Relaxed structures from a DFT study of an ordered monolayer of the thiol C12H26S (R-SH → RS* + ½ H2, R = dodecyl) on bare Al(111)

They can include metastable forms, forms that only their symmetry keeps from distorting, and reference structures, such as a clean host or a free molecule. Many lattices were held, and may come from another functional. Learned potentials proposed many of the starting structures, and made any amorphous part.

A slab (12 Al, 12 C, 25 H and 1 S atoms), relaxed in rev-vdW-DF2 with the first 6 atoms held:
50
Lattice="-4.2304 -2.4424 0 0 -4.8848 0 0 0 42" pbc="T T F"
Al -2.82 -3.257 1
Al 0 -3.257 1
Al -1.41 -0.814 1
Al -1.41 -4.071 3.303
Al -2.82 -1.628 3.303
Al 0 -1.628 3.303
Al -2.792 -4.876 5.657
Al -1.444 -2.433 5.658
Al -0.001 -0.049 5.938
Al -4.229 -5.461 7.906
Al -1.434 -5.46 8.347
Al -2.778 -3.032 8.342
S -4.218 -3.177 10.32
H -3.43 -5.812 10.719
C -4.051 -6.512 11.302
H -0.823 -3.619 11.397
H -2.472 -2.458 12.517
C -3.413 -6.778 12.661
H -2.436 -4.856 12.774
H -4.075 -2.534 13.272
C -3.107 -5.474 13.401
H -4.04 -4.888 13.511
H -1.546 -1.399 14.663
C -2.473 -5.688 14.775
H -1.469 -3.775 14.864
H -3.148 -6.299 15.405
C -2.146 -4.382 15.496
H -3.073 -3.783 15.6
H -0.593 -5.185 16.772
C -1.516 -4.582 16.873
H -0.501 -2.674 16.959
H -2.197 -5.184 17.506
C -1.187 -3.274 17.588
H -2.11 -2.669 17.684
H -3.874 -6.52 18.876
C -0.568 -3.474 18.971
H -3.785 -4.008 19.062
H -1.255 -4.076 19.596
C -0.246 -2.164 19.686
H -1.17 -1.56 19.771
H -2.943 -5.395 20.999
C -3.87 -4.794 21.077
H -2.863 -2.885 21.159
H -0.332 -2.946 21.704
C -3.559 -3.476 21.782
H -0.256 -0.435 21.845
H -2.03 -4.231 23.146
C -2.974 -3.66 23.18
H -2.762 -2.692 23.662
H -3.67 -4.215 23.831

A slab (12 Al, 12 C, 25 H and 1 S atoms), relaxed in rev-vdW-DF2 with the first 6 atoms held:
50
Lattice="-4.2304 -2.4424 0 0 -4.8848 0 0 0 42" pbc="T T F"
Al -2.82 -3.257 1
Al 0 -3.257 1
Al -1.41 -0.814 1
Al -1.41 -4.071 3.303
Al -2.82 -1.628 3.303
Al 0 -1.628 3.303
Al -2.843 -4.872 5.661
Al -1.402 -2.481 5.659
Al -4.187 -2.425 5.912
Al -1.59 -0.928 7.897
Al -2.992 -3.396 8.321
Al -0.189 -3.333 8.322
S -3.561 -2.062 10.301
H -1.678 -4.943 10.679
C -0.768 -5.122 11.276
H -0.659 -1.329 11.388
H -0.859 -3.321 12.461
C -0.873 -4.415 12.621
H -3.025 -4.53 12.721
H -4.222 -7.094 13.245
C -2.159 -4.796 13.356
H -2.203 -5.896 13.476
H -2.232 -3.027 14.598
C -2.297 -4.126 14.72
H -0.226 -1.749 14.792
C -3.599 -4.477 15.433
H -1.438 -4.407 15.36
H -3.666 -5.576 15.551
H -3.679 -2.714 16.686
C -3.746 -3.814 16.801
H -1.677 -1.436 16.869
H -2.891 -4.1 17.442
C -0.821 -1.726 17.509
H -0.888 -2.826 17.617
H -0.907 -4.858 18.776
C -0.968 -1.074 18.882
H -3.129 -6.033 18.958
H -0.109 -1.361 19.518
C -2.269 -1.443 19.591
H -2.33 -2.545 19.684
H -2.366 -4.593 20.884
C -2.416 -5.696 20.975
H -0.342 -3.35 21.057
H -1.553 -1.101 21.605
C -3.71 -6.088 21.684
H -3.757 -2.305 21.761
H -3.828 -4.367 23.024
C -3.845 -5.47 23.074
H -0.557 -3.326 23.562
H -3.013 -5.782 23.728

A slab (12 Al, 12 C, 25 H and 1 S atoms), relaxed in rev-vdW-DF2 with the first 6 atoms held:
50
Lattice="-4.2304 -2.4424 0 0 -4.8848 0 0 0 42" pbc="T T F"
Al -2.82 -3.257 1
Al 0 -3.257 1
Al -1.41 -0.814 1
Al -1.41 -4.071 3.303
Al -2.82 -1.628 3.303
Al 0 -1.628 3.303
Al -2.852 -4.907 5.63
Al -1.4 -2.39 5.626
Al -0.062 -4.84 6.067
Al -2.405 -3.485 7.874
Al -3.789 -5.885 8.44
Al -1.031 -1.073 8.434
S -0.125 -4.82 10.396
H -1.689 -3.001 10.708
C -1.403 -3.872 11.321
H -2.297 -4.511 11.421
H -4.15 -5.318 12.53
C -0.873 -3.417 12.675
H -2.057 -1.615 12.763
H -0.641 -4.296 13.305
C -1.864 -2.502 13.395
H -2.839 -3.02 13.493
H -0.397 -1.558 14.676
C -1.379 -2.06 14.775
H -2.531 -5.117 14.858
H -1.197 -2.952 15.406
C -2.354 -6.011 15.488
H -3.337 -6.513 15.581
H -0.896 -5.067 16.782
C -1.878 -5.572 16.873
H -3.033 -3.745 16.962
H -1.698 -1.582 17.5
C -2.858 -4.644 17.585
H -3.842 -5.147 17.666
H -1.411 -3.71 18.898
C -2.393 -4.217 18.977
H -3.55 -2.392 19.08
H -2.216 -5.118 19.596
C -3.381 -3.299 19.694
H -0.134 -1.362 19.757
H -1.952 -2.377 21.038
C -2.934 -2.887 21.097
H -4.094 -5.952 21.202
H -2.766 -3.794 21.71
C -3.932 -6.862 21.809
H -0.683 -4.928 21.856
C -3.491 -6.47 23.219
H -2.523 -5.941 23.201
H -4.225 -5.808 23.706
H -3.366 -2.477 23.857

A slab (28 Al, 24 C, 50 H and 2 S atoms), relaxed in rev-vdW-DF2 with the first 14 atoms held:
104
Lattice="-9.8709 -2.4424 0 0 -4.8848 0 0 0 42" pbc="T T F"
Al -7.051 -5.699 1
Al -4.23 -5.699 1
Al -8.461 -3.257 1
Al -5.641 -3.257 1
Al -2.82 -3.257 1
Al 0 -3.257 1
Al -1.41 -0.814 1
Al -8.461 -6.513 3.303
Al -7.051 -4.071 3.303
Al -4.23 -4.071 3.303
Al -1.41 -4.071 3.303
Al -5.641 -1.628 3.303
Al -2.82 -1.628 3.303
Al 0 -1.628 3.303
Al -8.441 -4.876 5.622
Al -5.662 -4.92 5.595
Al -4.229 -2.481 5.584
Al -1.43 -2.443 5.612
Al -0.006 -0.04 5.602
Al -2.768 -4.876 5.751
Al -7.116 -2.433 5.773
Al -9.852 -5.676 7.836
Al -4.254 -5.853 7.866
Al -5.601 -3.41 7.926
Al -7.023 -5.749 8.216
Al -2.855 -3.334 8.2
Al -1.405 -0.905 8.172
Al -8.444 -3.299 8.261
S -1.988 -4.503 10.158
S -7.432 -2.112 10.259
H -3.852 -1.151 10.544
H -9.336 -5.513 10.558
C -8.567 -5.92 11.242
C -3.257 -5.362 11.191
H -4.79 -3.836 11.225
H -7.955 -5.07 11.591
C -4.154 -4.389 11.944
H -2.681 -1.113 11.888
H -9.796 -2.629 12.011
C -9.226 -6.65 12.402
H -0.996 -2.807 12.449
H -5.649 -5.874 12.456
H -3.532 -3.632 12.459
C -5.027 -5.116 12.972
H -6.622 -3.66 13.093
H -8.455 -2.171 13.083
C -0.296 -3.274 13.17
H -9.584 -4.887 13.617
H -4.372 -5.68 13.667
H -1.697 -4.796 13.807
C -5.918 -4.171 13.778
H -5.296 -3.37 14.224
C -1.098 -3.982 14.261
H -2.702 -2.529 14.328
H -7.302 -5.699 14.446
C -6.694 -4.885 14.886
H -0.403 -4.478 14.968
H -8.324 -3.469 15.025
C -2.02 -3.041 15.036
H -1.416 -2.238 15.504
H -5.974 -5.385 15.567
H -3.457 -4.542 15.646
C -7.597 -3.961 15.702
C -2.845 -3.746 16.112
H -6.992 -3.143 16.139
H -4.454 -2.3 16.207
H -8.954 -5.509 16.373
C -8.358 -4.685 16.813
H -2.16 -4.265 16.813
C -3.75 -2.801 16.902
H -0.123 -0.831 16.937
H -3.137 -1.991 17.345
H -7.633 -5.17 17.497
H -5.155 -4.309 17.571
C -9.277 -3.768 17.622
C -4.539 -3.5 18.009
H -8.68 -2.952 18.073
H -6.163 -2.075 18.125
H -0.784 -2.869 18.261
H -3.83 -4.002 18.697
C -0.183 -2.058 18.717
C -5.435 -2.554 18.809
H -1.813 -0.639 18.855
H -4.822 -1.73 19.223
H -9.339 -5.002 19.398
H -6.787 -4.083 19.532
C -1.097 -1.144 19.534
C -6.188 -3.247 19.945
H -7.823 -6.721 20.037
H -0.497 -0.336 19.995
H -2.489 -2.678 20.154
H -5.459 -3.711 20.638
C -1.877 -1.884 20.622
C -7.104 -2.31 20.733
H -3.504 -5.326 20.807
H -6.503 -6.368 21.156
H -1.164 -2.405 21.289
H -8.492 -3.835 21.447
C -2.773 -0.961 21.448
C -7.866 -3.021 21.851
H -2.178 -5.073 21.963
H -3.337 -1.518 22.213
H -8.526 -2.33 22.399
H -7.171 -3.47 22.58

A slab (28 Al, 24 C, 50 H and 2 S atoms), relaxed in rev-vdW-DF2 with the first 14 atoms held:
104
Lattice="-9.8709 -2.4424 0 0 -4.8848 0 0 0 42" pbc="T T F"
Al -7.051 -5.699 1
Al -4.23 -5.699 1
Al -8.461 -3.257 1
Al -5.641 -3.257 1
Al -2.82 -3.257 1
Al 0 -3.257 1
Al -1.41 -0.814 1
Al -8.461 -6.513 3.303
Al -7.051 -4.071 3.303
Al -4.23 -4.071 3.303
Al -1.41 -4.071 3.303
Al -5.641 -1.628 3.303
Al -2.82 -1.628 3.303
Al 0 -1.628 3.303
Al -8.464 -4.913 5.619
Al -5.673 -4.898 5.607
Al -2.799 -4.898 5.637
Al -4.265 -2.47 5.599
Al -1.432 -2.431 5.603
Al -0.033 -0.02 5.64
Al -7.045 -2.443 5.745
Al -4.229 -5.688 7.864
Al -8.518 -3.339 7.942
Al -2.873 -3.245 7.945
Al -0.02 -3.284 7.967
Al -7.102 -5.72 8.164
Al -5.703 -3.322 8.153
Al -1.433 -0.873 8.235
S -6.075 -1.854 10.09
S -1.471 -4.808 10.338
H -8.287 -6.589 11.084
H -3.241 -2.362 11.068
H -8.168 -4.118 11.188
H -0.787 -2.06 11.277
C -7.331 -2.138 11.427
C -1.464 -1.256 11.616
C -7.536 -3.567 11.91
C -2.84 -1.821 11.944
H -6.571 -4.102 11.961
H -3.546 -0.996 12.151
H -6.948 -6.401 12.252
H -1.023 -0.795 12.515
H -4.504 -3.959 12.719
H -2.039 -3.574 12.913
H -9.388 -5.318 13.108
C -2.755 -2.762 13.145
C -8.202 -3.517 13.293
H -9.044 -2.802 13.252
C -4.088 -3.377 13.564
C -8.713 -4.844 13.845
H -4.82 -2.572 13.775
H -7.87 -5.543 13.987
H -7.482 -3.078 14.011
H -2.326 -2.214 14.008
H -5.701 -5.488 14.465
H -3.217 -5.081 14.571
C -3.942 -4.273 14.794
H -0.77 -4.029 15.017
H -0.414 -1.517 15.037
C -9.449 -4.672 15.173
C -5.251 -4.89 15.282
H -5.978 -4.083 15.503
H -3.491 -3.684 15.618
C -0.117 -3.531 15.76
H -9.151 -6.671 15.947
H -8.769 -4.195 15.908
H -6.865 -2.072 16.241
H -4.369 -1.701 16.303
C -5.081 -5.765 16.524
H -1.756 -2.643 16.854
C -6.393 -6.353 17.042
H -2.014 -5.165 16.99
C -0.896 -3.312 17.055
H -7.103 -5.529 17.256
H -4.61 -5.164 17.327
C -1.397 -4.596 17.711
H -0.257 -2.762 17.775
H -0.536 -0.361 17.953
H -8.037 -3.488 18.059
H -5.535 -3.166 18.076
C -6.224 -2.327 18.295
H -3.091 -3.709 18.721
C -7.542 -2.878 18.841
C -2.208 -4.328 18.978
H -8.231 -2.036 19.05
H -3.257 -1.339 19.025
H -5.729 -1.725 19.081
H -1.605 -3.708 19.671
C -2.667 -0.701 19.711
H -9.218 -4.873 19.916
H -6.697 -4.568 19.89
H -1.784 -1.303 19.997
C -7.374 -3.72 20.106
H -4.392 -4.7 20.66
C -8.698 -4.247 20.66
H -9.375 -3.416 20.922
H -6.866 -3.114 20.879
C -3.493 -5.271 20.958
H -4.499 -2.315 21.119
H -8.548 -4.857 21.564
H -2.913 -4.596 21.612
C -3.908 -1.627 21.743
H -3.025 -2.183 22.096
H -4.515 -1.366 22.625

A slab (28 Al, 24 C, 50 H and 2 S atoms), relaxed in rev-vdW-DF2 with the first 14 atoms held:
104
Lattice="-9.8709 -2.4424 0 0 -4.8848 0 0 0 42" pbc="T T F"
Al -7.051 -5.699 1
Al -4.23 -5.699 1
Al -8.461 -3.257 1
Al -5.641 -3.257 1
Al -2.82 -3.257 1
Al 0 -3.257 1
Al -1.41 -0.814 1
Al -8.461 -6.513 3.303
Al -7.051 -4.071 3.303
Al -4.23 -4.071 3.303
Al -1.41 -4.071 3.303
Al -5.641 -1.628 3.303
Al -2.82 -1.628 3.303
Al 0 -1.628 3.303
Al -8.451 -4.859 5.616
Al -2.861 -4.91 5.605
Al -9.862 -2.463 5.607
Al -1.426 -2.451 5.58
Al -4.292 -2.45 5.607
Al -7.069 -2.478 5.652
Al -5.618 -4.884 5.778
Al -7.109 -5.767 7.946
Al -2.813 -3.256 7.867
Al -0.009 -3.264 7.874
Al -1.427 -0.844 7.896
Al -4.225 -5.809 8.166
Al -5.693 -3.342 8.284
Al -8.514 -3.282 8.407
S -4.55 -4.545 10.167
H -0.668 -4.281 10.387
H -6.519 -5.862 10.748
S -8.617 -3.323 10.685
C -9.87 -6.971 11.233
C -5.608 -5.566 11.301
H -9.337 -6.042 11.5
H -5.028 -1.598 11.506
H -1.453 -1.01 12.058
H -6.521 -3.898 12.295
H -2.372 -3.547 12.324
C -0.814 -5.06 12.405
C -5.968 -4.812 12.572
H -7.569 -6.241 12.892
H -5.051 -4.493 13.097
C -1.677 -3.983 13.069
H -0.13 -0.603 13.163
H -1.03 -3.155 13.418
C -6.842 -5.669 13.5
H -3.135 -5.356 13.879
H -8.251 -4.114 13.963
H -6.218 -1.54 14.017
C -2.466 -4.552 14.247
H -3.979 -2.995 14.345
C -7.605 -4.822 14.518
H -9.099 -6.34 14.914
H -1.762 -5.048 14.945
C -3.288 -3.528 15.029
H -6.896 -4.195 15.093
H -2.618 -2.751 15.445
C -8.46 -5.638 15.486
H -4.727 -4.981 15.729
H -0.164 -1.738 15.734
H -7.805 -6.271 16.116
C -4.086 -4.184 16.156
H -5.657 -2.699 16.294
C -9.34 -4.759 16.376
H -3.384 -4.705 16.838
H -8.709 -4.006 16.887
H -0.886 -3.865 16.92
C -4.953 -3.225 16.97
C -0.272 -3.091 17.421
H -4.32 -2.436 17.419
H -6.352 -4.747 17.613
H -1.887 -1.662 17.611
H -9.444 -6.084 18.081
C -5.741 -3.942 18.068
H -7.368 -2.524 18.206
C -1.172 -2.193 18.271
H -5.031 -4.454 18.748
H -0.557 -1.403 18.744
H -2.551 -3.748 18.883
C -6.648 -3.022 18.885
H -6.045 -2.208 19.333
C -1.946 -2.948 19.352
H -7.987 -4.592 19.533
H -3.59 -1.55 19.525
C -7.415 -3.757 19.984
H -1.23 -3.466 20.021
H -9.079 -2.383 20.07
C -2.856 -2.049 20.19
H -2.255 -1.235 20.641
H -6.695 -4.228 20.683
H -4.191 -3.62 20.84
C -8.371 -2.862 20.772
H -7.801 -2.036 21.238
C -3.602 -2.8 21.292
H -9.737 -4.443 21.399
H -5.278 -1.415 21.47
C -9.149 -3.623 21.845
H -2.867 -3.288 21.959
C -4.523 -1.897 22.113
H -9.848 -2.965 22.386
H -8.467 -4.07 22.586
H -3.952 -1.094 22.608
H -5.059 -2.46 22.893

A slab (16 Al, 12 C, 25 H and 1 S atoms), relaxed in rev-vdW-DF2 with the first 8 atoms held:
54
Lattice="2.8203 4.8848 0 -2.8203 4.8848 0 0 0 42" pbc="T T F"
Al 0 1.628 1
Al -1.41 4.071 1
Al 1.41 4.071 1
Al 0 6.513 1
Al 0 3.257 3.303
Al -1.41 5.699 3.303
Al 1.41 5.699 3.303
Al 0 8.141 3.303
Al 1.385 2.41 5.646
Al -0.039 4.878 5.646
Al 2.811 4.878 5.664
Al -1.394 2.451 5.791
Al 1.388 4.052 7.91
Al -0.13 6.432 7.982
Al -0.059 1.575 8.301
Al -1.484 4.038 8.306
S -0.97 2.676 10.282
H 0.975 4.1 10.673
H -1.006 6.701 11.163
C 0.374 3.419 11.308
C 1.246 2.347 11.953
H -0.138 4.034 12.069
H 0.602 1.591 12.441
H 0.018 8.599 12.488
H 0.899 6.28 12.82
C -0.605 7.824 12.979
C 0.303 6.769 13.616
H 1.64 3.459 13.77
H -0.322 5.974 14.069
H -0.965 3.264 14.232
H -0.045 0.933 14.52
C 1.241 7.341 14.681
C -0.656 1.41 15.311
H 0.641 7.827 15.475
H 1.55 5.482 15.749
H 0.864 2.811 15.957
H -0.985 5.389 16.219
C 0.263 1.985 16.39
C -1.617 5.835 17.012
H -0.353 2.448 17.186
H -2.215 4.999 17.425
H -0.138 7.257 17.703
H 0.87 4.953 17.927
C -0.723 6.41 18.113
C 0.234 5.385 18.724
H -1.358 6.84 18.912
H -0.35 4.538 19.137
H 1.705 6.81 19.416
H -0.08 9.386 19.646
C 1.126 5.961 19.825
C 2.082 4.927 20.422
H 0.49 6.384 20.624
H 1.527 4.091 20.877
H -0.099 0.482 21.202

A slab (16 Al, 12 C, 25 H and 1 S atoms), relaxed in rev-vdW-DF2 with the first 8 atoms held:
54
Lattice="-5.6405 0 0 0 -4.8848 0 0 0 42" pbc="T T F"
Al -2.82 -3.257 1
Al 0 -3.257 1
Al -4.23 -0.814 1
Al -1.41 -0.814 1
Al -4.23 -4.071 3.303
Al -1.41 -4.071 3.303
Al -2.82 -1.628 3.303
Al 0 -1.628 3.303
Al -4.226 -2.456 5.64
Al -0.019 -0.017 5.627
Al -1.455 -2.438 5.654
Al -2.789 -4.865 5.804
Al -0.005 -3.279 7.896
Al -4.31 -0.872 7.94
Al -2.859 -3.282 8.215
Al -1.475 -0.871 8.195
S -1.935 -4.388 10.186
H -3.918 -0.826 10.711
H -4.623 -3.341 11.01
C -3.286 -0.123 11.287
C -4.109 -3.856 11.846
H -2.788 -0.695 12.09
H -3.435 -3.111 12.308
H -0.168 -0.186 12.401
H -0.857 -2.665 12.568
C -5.145 -4.32 12.869
C -0.345 -3.165 13.414
H -4.634 -4.834 13.707
H -5.317 -2.405 13.863
H -2.053 -4.359 13.999
H -2.726 -1.933 14.201
C -1.376 -3.608 14.451
C -2.204 -2.459 15.025
H -0.859 -4.132 15.28
H -1.528 -1.711 15.48
H -3.902 -3.669 15.605
H -4.616 -1.27 15.84
C -3.229 -2.919 16.062
C -4.066 -1.785 16.654
H -2.701 -3.448 16.88
H -3.396 -1.022 17.095
H -0.074 -3.041 17.264
H -0.821 -0.629 17.489
C -5.061 -2.267 17.71
C -0.289 -1.159 18.305
H -4.509 -2.774 18.526
H -1.945 -2.444 18.825
H -5.286 -0.4 18.79
H -2.742 -0.044 19.116
C -1.312 -1.681 19.315
C -2.198 -0.585 19.908
H -0.779 -2.208 20.129
H -1.598 -4.728 20.46
H -2.945 -1 20.603

A slab (16 Al, 12 C, 25 H and 1 S atoms), relaxed in rev-vdW-DF2 with the first 8 atoms held:
54
Lattice="-5.6405 0 0 0 -4.8848 0 0 0 42" pbc="T T F"
Al -2.82 -3.257 1
Al 0 -3.257 1
Al -4.23 -0.814 1
Al -1.41 -0.814 1
Al -4.23 -4.071 3.303
Al -1.41 -4.071 3.303
Al -2.82 -1.628 3.303
Al 0 -1.628 3.303
Al -2.82 -4.874 5.646
Al -0.005 -0.01 5.64
Al -4.209 -2.453 5.693
Al -1.438 -2.454 5.708
Al -5.637 -3.279 7.966
Al -4.25 -0.813 7.983
Al -1.401 -0.819 8
Al -2.819 -3.308 8.197
S -2.772 -2.316 10.284
H -0.768 -4.552 11.007
H -3.251 -4.493 11.254
C -2.644 -3.632 11.58
C -1.215 -4.062 11.894
H -0.592 -3.172 12.109
H -3.123 -3.201 12.475
H -4.948 -1.115 12.636
H -1.818 -1.022 12.846
C -1.192 -0.14 13.085
C -5.434 -0.603 13.491
H -4.804 -4.604 13.715
H -1.676 -4.536 13.954
H -3.521 -2.442 14.381
H -0.414 -2.432 14.472
C -5.459 -1.529 14.709
C -4.075 -1.948 15.203
H -3.485 -1.046 15.459
H -0.36 -1.024 15.535
H -2.209 -3.837 16.069
H -4.727 -3.78 16.156
C -4.123 -2.886 16.41
C -2.743 -3.328 16.897
H -2.133 -2.435 17.14
H -4.663 -2.386 17.238
H -0.902 -0.359 17.742
H -3.42 -0.254 17.871
C -2.793 -4.257 18.11
C -1.414 -4.723 18.576
H -0.786 -3.842 18.809
H -3.308 -3.741 18.945
H -5.183 -1.752 19.445
H -2.08 -1.647 19.558
C -1.458 -0.763 19.794
C -0.07 -1.213 20.251
H -5.085 -0.348 20.529
H -1.973 -0.243 20.624
H -0.124 -1.885 21.122
